DFT results

cubic SnAu6Sb in Fm-3m, No. 225 | PBEsol+SOC | mean density of states in a window of roughly ±0.2 eV centred on EF: 0.354 states/eV per atom
tetragonal CuLiH in P4/mmm, No. 123, on the lattice of LiPdH | r2SCAN+SOC | mean density of states in a window of roughly ±0.2 eV centred on EF: 0.229 states/eV per atom | Fermi velocity averaged over the Fermi surface: 8.700 10⁵ m/s